monoclinic Mg5VO6(010) surface in C2/m, No. 12, 9.0-Å-thick slab by r2SCAN+D3(BJ)-ATM (remark: doubtful: it includes the strain energy of another functional's geometry) => surface formation energy 2.54 J m-2
trigonal Ti2MnTe6 in P-3m1, No. 164 by PBEsol+DMFT => maximum long-time d-shell magnetic moment in the paramagnetic phase 3.105 Bohr magnetons, largest unscreened (instantaneous) d-shell local moment 3.339 Bohr magnetons